β-Si₃N₄(101̄0) with 4.5 NH₂/nm² and 4.5 NH/nm², band of the scissor of NH2 bonded to Si (6 modes per cell), simulation cell of 1.3 nm² by rev-vdW-DF2 (remark: not checked against measurements) -> integrated IR absorption intensity per cell, polarised along the surface normal 110 km/mol
α-cristobalite SiO2(101) with 4.9 single silanols per nm², band of the Si-O stretch of OH bonded to Si (mixed with the bend of OH bonded to Si; motion of the slab's own bonds; 4 modes per cell) at the reacting site before the step O-H* + GaMe3 → O-GaMe2* + CH4, 1.6 nm² cell by PBEsol (remark: not checked against measurements; rough, from few k-points) -> IR band intensity per simulation cell (sum over both field directions parallel to the surface) 610 km/mol
hydrogen-terminated silicon (110) with one hydrogen atom on every surface atom, band of the antisymmetric deformation of CH3 bonded to Si (6 modes per cell) at the reacting site after the step Si-H* + SiMe3(NMe2) → Si-SiMe3* + HNMe2, simulation cell of 1.3 nm² by rev-vdW-DF2 (remark: not checked against measurements; the product may have lower forms) -> integrated IR absorption intensity per cell, polarised along the surface normal 4.7 km/mol
aminated monoclinic HfO2(001), with 3.8 bridging NH2 and 3.8 bridging OH per nm², band of the twist of NH2 bonded to two Hf (mixed with the wag of NH2 bonded to two Hf; 4 modes per cell), 1.1 nm² cell by r2SCAN+rVV10 (remark: not checked against measurements) -> integrated IR absorption intensity per cell, polarised along the surface normal 6.2 km/mol
surface-hydroxylated α-Al₂O₃(0001) with bridge-bonded OH at an areal density of 15.3 nm⁻², band of the Mo-O stretch of O bonded to two Al and Mo (mixed with the skeletal bend at Al bonded to six O; one mode per cell) at the reacting site after the step O-H* + MoOCl4 → O-MoOCl3* + HCl, simulation cell of 1.4 nm² by PBEsol (remark: not checked against measurements; the product may have lower forms; less sure, as it couples to atoms that were held; rough, from few k-points) -> IR band intensity per simulation cell (sum over both field directions parallel to the surface) 170 km/mol
Ge(100)-(2×1)-H phase with all dimers doubly occupied as H–Ge–Ge–H, band of the symmetric C-H stretch of CH3 bonded to Si (3 modes per cell) at the reacting site after the step Ge-H* + SiMe3(NMe2) → Ge-SiMe3* + HNMe2, simulation cell of 1.3 nm² by r2SCAN+rVV10 (remark: not checked against measurements; this method's intensities are noisy on Si and Ge, and weak ones by twofold or more; the product may have lower forms) -> integrated IR absorption intensity per cell, polarised along the surface normal 5.3 km/mol